Simulation summary

| compound | space group | method | result |
|---|---|---|---|
| Rb3U3Ge2O13 | P-62c | HSE06 hybrid DFT | calculated E_g 3.85 eV |
| Ca2AlTiO5 | Cc | r2SCAN+U | spontaneous magnetization 0.10 T |
| K2AgAsBr6 | R-3 | r2SCAN+rVV10 shifted to the HSE06 gap | calculated offset of the absorption onset above the band gap 0.94 eV; lowest photon energy with direct absorption coefficient α_dir ≥ 10 μm⁻¹ 2.86 eV; absorption coefficient at 589 nm from direct transitions 0.00 per μm; ideal solar cell efficiency for a 0.5 μm thick absorber with direct absorption only 3.9 % |
| ScTa6C3S6 | C2/m | r2SCAN meta-GGA | reflectance trough wavelength 470 nm; dip reflectance 30 % |